According to PBEsol, AgGa4Al3 in P-1 has a unit cell dimension a of 2.810 Å, a unit-cell edge length b of 4.844 Å and a unit-cell parameter c of 10.23 Å.

According to r2SCAN, cubic Cs2BiF6 in Fm-3m has a unit cell dimension a of 9.315 Å, a mass per unit volume of 4.839 g/cm^3, an average nearest-neighbor distance of 2.390 Å and a shortest interatomic distance of 2.130 Å.